DFT results

- amorphous InGaZnO₄ quenched at 270 K/ps, O atom (bonded to 1 In and 2 Ga; to 1 In, 2 Ga and 1 Zn without the defect; 1.71 Å from the defect) at interstitial H (charge -1; as a hydroxyl; nearest metals Zn at 2.1 Å, Ga at 2.3 Å, Ga at 2.5 Å, In at 2.9 Å and In at 3.2 Å): HSE06 on r2SCAN geometries (remark: such values missed their lab check; a learned potential made the glass; metals trap two of the electrons, and in HSE06 such forms are almost never as stable as charge +1; includes a lasting rearrangement of the glass; the sign means little, as η is near 1) NQCC C_Q for ¹⁷O -3.95 MHz
- α-cristobalite SiO₂(101) surface with 4.9 single silanol groups per nm², N atom (in C12H29HfN3; bonded to 2 C and Hf; N-C 1.46 Å, N-Hf 2.02 Å; one of 2 alike) of the adsorbed product of the step O-Hf(NEt2)3* + H → O-Hf(NEt2)2(NEtCHMe)* + H2 (earlier: Hf(NEt2)4 binds at O-H and loses NEt2 as HNEt2), at a coverage of 0.61/nm²: r2SCAN ΔSCF on r2SCAN+rVV10 geometries (remark: not checked against measurements; the product may have lower forms) core-level N 1s binding-energy shift (relative to N bonded to 2 C and Hf in gaseous Hf(NEt2)4) 0.17 eV, initial-state part of the N 1s shift (relative to N bonded to 2 C and Hf in gaseous Hf(NEt2)4) 0.71 eV, final-state (screening) part of the N 1s shift (relative to N bonded to 2 C and Hf in gaseous Hf(NEt2)4) -0.54 eV
- clean Ru(0001) surface, (cyclopentadienyl)tris(dimethylamido)hafnium adsorbed on a full inhibitor layer of methanethiol (bound by MeSH → CH3S* + ½ H2; 6.3 per nm²), slab cell with a surface area of 1.57 nm²: transition-state theory on r2SCAN+rVV10 (remark: not checked against measurements; with estimated vibrations) 150 °C rate constant for desorption as the intact molecule, as log10(k/s⁻¹) 12.1
- monoclinic hafnium oxide, Hf-site Si next to an O interstitial, charge -2, at a 3-fold site of O, C1 symmetry, local vibrational mode: the highest of 3, mainly a stretch of O-Si: r2SCAN meta-GGA fraction of the mode's kinetic energy on one O atom 1.64 Å from the defect Si atom 0.66, kinetic energy distribution (KED) fraction for the Si atom in the defect 0.15, fraction of the mode's kinetic energy on one O atom 1.67 Å from the defect Si atom 0.15
- the reaction HCOOH* + Br* → HCOO* + HBr* on Mo(110): harmonic transition-state theory on optB88-vdW//rev-vdW-DF2 (remark: the same calculation in rev-vdW-DF2 missed its lab check on barriers) log10 of the forward rate constant in s⁻¹ at 200 °C, per site at unit coverages -1.3, log10 of the forward rate constant in s⁻¹ at 300 °C, per site at unit coverages 1.2, log10 of the forward rate constant in s⁻¹ at 400 °C, per site at unit coverages 3.0, log10 of the reverse reaction rate per site in s⁻¹ at unit coverages and 300 °C 12.2
- clean Si(001)-(2×1) apart from the reaction site, reaction H* + H* → H2(g) (recombinative desorption) at facing atoms of two dimer rows (Si-H and Si-H), lateral cell area of 2.36 nm²: r2SCAN+rVV10 (remark: a bare dimer is flat rather than buckled in some state; a state with two lone dangling bonds may have a lower, spin-polarized form) difference in zero-point energy between the separated products and the reactant state (products minus reactant) -0.16 eV